Simulation summary

ωB97X-D3(BJ) run on the gas-phase protolysis Rh(CH2CHCHCH2)Cp + PH3 → Rh(CH2CHCHCH2)(PH2) + CpH finished: r(Rh–C) of the reacting bond in the first reactant = 2.20 angstrom, Mayer bond order of the reacting Rh-C bond in the first reactant = 1.89, q_Hirshfeld(Rh) in the first reactant = 0.34 e, length of the reacting H–P bond in the second reactant = 1.42 angstrom, MBO(H–P) for the reacting bond in the second reactant = 0.98
r²SCAN+rVV10 on rev-vdW-DF2 geometries run on anatase-type TiO2 with a clean exposed (101) plane, ordered monolayer of the carboxylic acid C12H22O2 (R-COOH → RCOO* + H*, R = undec-10-enyl, H* on a surface anion), packing density 2.58 molecules/nm², 1 per supercell (remark: not checked against measurements) finished: SAM formation energy per molecule vs the unfunctionalized surface and gas-phase precursor (negative if exothermic) = -2.22 eV
transition-state theory with Eckart tunneling on ωB97M-V//ωB97X-D3(BJ) run on metathesis reaction ZrH2F2 + SiH4 → ZrH3F + SiH3F in the gas phase (remark: not checked against measurements) finished: log₁₀ of the rate coefficient in cm³ molecule⁻¹ s⁻¹ at 100 °C in the high-pressure limit = -27.7, log₁₀ of the rate coefficient in cm³ molecule⁻¹ s⁻¹ at 200 °C in the high-pressure limit = -24.7, log₁₀ of the rate coefficient in cm³ molecule⁻¹ s⁻¹ at 300 °C in the high-pressure limit = -22.7, log₁₀ of the rate coefficient in cm³ molecule⁻¹ s⁻¹ at 400 °C in the high-pressure limit = -21.2
r²SCAN run on amorphous In-Ga oxide (In:Ga = 1:1), O atom (bonded to 2 In and 2 Ga; 3.90 Å from the defect) at an O vacancy holding two H (charge +2; as one H on metal and a hydroxyl; the missing O was bonded to 2 In and 1 Ga; nearest metals Ga at 1.8 Å, In at 2.3 Å, In at 2.9 Å, In at 3.7 Å and Ga at 3.7 Å) (remark: not checked against measurements; a learned potential made the glass; without the cell's charged background, about 0.2 eV higher per unit of positive charge; with the core hole its sign may differ) finished: initial-state O 1s core-level shift (CLS) from the mean O binding energy in the defect-free film = 0.54 eV, initial-state chemical shift of the O 1s XPS binding energy from the same atom's defect-free value = 0.56 eV
PBE0-D3(BJ)/SMD//B3LYP-D4 with no outer waters run on aqueous conversion of [In(C6H18N4)(H2O)2]³⁺ (distorted octahedral, singlet, ligand bound by 4 amine N) to [In(C6H18N4)(H2O)3]³⁺ (capped trigonal prismatic, singlet, ligand bound by 4 amine N), balanced by liquid water; ligand, in any protonation state: triethylenetetramine (remark: not checked against measurements) finished: ΔG° at 25 °C = 15.1 kJ/mol
HSE06 on r²SCAN geometries run on amorphous In-Ga oxide (In:Ga = 3:1), Ga atom (bonded to 4 O; 3.39 Å from the defect) at interstitial H (charge -1; as H on metal; nearest metals Ga at 1.6 Å, In at 2.3 Å, In at 3.0 Å, Ga at 3.4 Å and In at 3.5 Å) (remark: such values missed their lab check; a learned potential made the glass; usually not the lowest form at this charge; includes a lasting rearrangement of the glass) finished: gallium-71 quadrupolar coupling C_Q = -11.9 MHz
GGA-PBEsol run on amorphous InGaZnO4 with 6.9 OH per nm², band of the O-H stretch of hydrogen-bonded OH bonded to Ga and In (one mode per cell) at the reacting site after the step O-H* + O-AlCl2* → (O)2AlCl* + HCl (earlier: AlCl3 monomer binds at O-H and loses Cl as HCl), 1.2 nm² cell (remark: such values missed their lab check in r2SCAN+rVV10; one small patch, and a learned potential made the glass; other bonds also changed, which the equation doesn't show; the product may have lower forms) finished: harmonic normal-mode frequency = 2678 cm^-1
r²SCAN+rVV10 run on gadolinium- and silicon-doped Pca2_1 Hf0.5Zr0.5O2 with the two dopants on 12.5% and 6.25% of the cation sites respectively and 3.12% of the O sites vacant for charge compensation, no applied stress, random alloy modelled by one Hf13Zr13Gd4Si2O62 SQS, single-domain, axis convention: 1 the longest axis, 3 parallel to P on the fluorite-referenced branch (remark: a more distorted form of the stress-free polar phase is lower) finished: clamped-ion piezoelectric stress constant e33 = 0.49 C/m², internal-relaxation part of the piezoelectric stress coefficient e33 = -1.59 C/m², frozen-ion elastic constant C33 = 425 GPa